Formula  Symmetry  System  Theory  Result
B1 ZnO  -  -0.75% [001] uniaxial strain  SCAN+rVV10  ΔE vs. the undeformed cell 0.234 meV/atom; uniaxial normal stress (compression negative) -0.980 GPa
monoclinic BaAg2SiS2Te2  C2, no. 5  (001) plane strained biaxially by +1.6%  DFT-PBEsol  ΔE vs. the undeformed cell 1.624 meV/atom; average in-plane stress (σxx + σyy)/2 (tensile > 0) 0.617 GPa